Simulation summary

1. orthorhombic CuPt5 in Cmmm: DFT-LDA density of states within about 0.2 eV of the Fermi energy 1.040 states/eV per atom
2. cubic Pt6ZnMg in Fm-3m, (111) in-plane biaxial strain of -1.6%: r2SCAN+SOC density of states within about 0.2 eV of the Fermi energy 0.842 states/eV per atom, strain-induced change in total energy 9.943 meV atom⁻¹, average in-plane stress (tensile positive) -7.007 GPa
3. rhombohedral GeSi2C2 in R3m, cell parameters taken from SnSi2C2: DFT-LDA density of states within about 0.2 eV of the Fermi energy 0.124 states/eV per atom
4. tetragonal Ni2Fe3 in P4/mmm: DFT-LDA density of states within about 0.2 eV of the Fermi energy 0.765 states/eV per atom, spin polarization P close to the Fermi level -4.94 %, largest atomic spin magnetic moment 2.459 μB [experiment: Fe0.6Ni0.4 (alloy, Fm-3m): ordered moment 2.44 μB (polycrystal, for Fe, 298 K, disordered, neutron scattering)]